r2SCAN gives Zr2Nb2Ge3 in C2/m, No. 12 an average Ge-site bond length (6 nearest neighbors) of 2.702 Å.

r2SCAN predicts that W4GeC in P2/c, No. 13 has an average Ge-site bond length (6 nearest neighbors) of 2.680 Å.